## interstitial O at the metastable form of the coincidence interface of C54 TiSi2(001) with N-terminated TiN(111), most stable site, one solute atom per 1.38 nm², matched at 7:19 surface cells, rotated by 4.2°, TiN strained by -3.1% and -3.6%, with a the shortest axis and c the longest
DFT-r2SCAN results
remark: an idealized interface, with no sites tried inside the TiN; the clean interface may be only metastable
r_min(O–Si) measured from the solute: 1.70 Å
r_min(O–Ti) measured from the solute: 2.21 Å
q_Bader of the O solute: -1.68 e
atomic volume of the O solute (Voronoi): 11.9 Å³

## interstitial O at the (110) twin boundary in MnP-type NiSi, most stable site, one solute atom per 0.68 nm²
DFT-r2SCAN results
r_min(O–Si) measured from the solute: 1.76 Å
q_Bader of the O solute: -1.77 e
atomic volume of the O solute (Voronoi): 10.6 Å³

## interstitial O at the coincidence interface of Si-terminated CoSi2(111) with β-Si3N4(0001), most stable site, one solute atom per 0.49 nm², matched at 4:1 surface cells, rotated by 0°, Si3N4 strained by -1.2% and -1.2%
DFT-r2SCAN results
remark: an idealized interface, with no sites tried inside the Si3N4
r_min(O–Si) measured from the solute: 1.62 Å
r_min(O–Co) measured from the solute: 1.97 Å
q_Bader of the O solute: -1.66 e
atomic volume of the O solute (Voronoi): 11.5 Å³

## interstitial O at the coincidence interface of Si-terminated CoSi2(111) with two sheets of graphene, most stable site, one solute atom per 1.10 nm², matched at 3:7 surface cells, rotated by 10.9°, graphene strained by 0.1% and 0.1%
r2SCAN+rVV10 results
remark: an idealized interface, with no sites tried inside the graphene
r_min(O–Si) measured from the solute: 1.61 Å
r_min(O–Co) measured from the solute: 1.91 Å
q_Bader of the O solute: -1.40 e
atomic volume of the O solute (Voronoi): 15.9 Å³

## O at the Ir/β-Si3N4 coincidence phase boundary, (111) plane of Ir against (0001) plane of β-Si3N4, most stable site, one solute atom per 1.60 nm², matched at 25:3 surface cells, rotated by 30°, Si3N4 strained by 3.2% and 3.2%
DFT-r2SCAN results
remark: an idealized interface, with no sites tried inside the Si3N4
r_min(O–Si) measured from the solute: 1.63 Å
r_min(O–Ir) measured from the solute: 2.00 Å
q_Bader of the O solute: -1.34 e
Hirshfeld magnetic moment of the O solute: 0.00 μB
atomic volume of the O solute (Voronoi): 13.4 Å³

## interstitial O at the tetragonal MoSi2(110)/Si-terminated 3C-SiC(111) coincidence interface, most stable site, one solute atom per 0.71 nm², matched at 4:9 surface cells, rotated by 0.1°, SiC strained by -2% and -2.3%
DFT-r2SCAN results
remark: an idealized interface, with no sites tried inside the SiC
r_min(O–Si) measured from the solute: 1.65 Å
r_min(O–Mo) measured from the solute: 2.19 Å
q_Bader of the O solute: -1.69 e
atomic volume of the O solute (Voronoi): 11.0 Å³

## O (interstitial) at the CSL interface between MoSi2(110) (tetragonal) and TaN(0001) (WC prototype, N-terminated), most stable site, one solute atom per 0.71 nm², matched at 4:9 surface cells, rotated by 0.1°, TaN strained by 2.8% and 2.5%
DFT-r2SCAN results
remark: an idealized interface, with no sites tried inside the TaN
r_min(O–Si) measured from the solute: 1.67 Å
r_min(O–Mo) measured from the solute: 2.30 Å
q_Bader of the O solute: -1.66 e
atomic volume of the O solute (Voronoi): 12.3 Å³

## interstitial O at the coincidence interface of C54 TiSi2(001) with two sheets of graphene, most stable site, one solute atom per 0.59 nm², matched at 1:4 surface cells, rotated by 0.1°, graphene strained by -2.8% and -3.4%, with a the shortest axis and c the longest
r2SCAN+rVV10 results
remark: an idealized interface, with no sites tried inside the graphene
r_min(O–Si) measured from the solute: 1.75 Å
r_min(O–Ti) measured from the solute: 2.07 Å
q_Bader of the O solute: -1.65 e
atomic volume of the O solute (Voronoi): 12.3 Å³